{"compound": "tetragonal Zr8FeNi3", "space_group": "P422", "method": "MACE-MPA-0 (machine-learned potential)", "volume [Å³ per atom]": 18.7}
{"compound": "tetragonal Sc2RuNi", "space_group": "P4/mmm", "method": "DFT-PBEsol", "volume [Å³ per atom]": 15.6}
{"compound": "Hf2ZrTi3Nb3Pd3", "space_group": "Cmm2", "method": "DFT-r2SCAN", "volume [Å³ per atom]": 17.7}
{"compound": "monoclinic Ag3SbS2Te2", "space_group": "C2", "method": "MACE-MPA-0 (machine-learned potential)", "volume [Å³ per atom]": 29.1}